r2SCAN+rVV10 gives Pt adatom on free-standing 1L 1H-MoS2 with one V_Mo point defect (where it lands) an electrons lost by Pt according to Bader charge analysis of 0.19 e, a m_Hirshfeld(Pt) of 0.00 μB, a N↑ − N↓ of 0 μB and a shortest platinum–sulfur distance of 2.27 angstrom.